| crystal | space group | functional | Pt d-band centre (occupied states only) [eV] |
|---|---|---|---|
| Pt16Si15As | Pm | r²SCAN | -5.05 |
| L12 ZrPt3 | - | r²SCAN | -4.49 |
| WPt3 | Pm-3m | r²SCAN | -4.39 |
| face-centered cubic Pt | - | r²SCAN | -3.41 |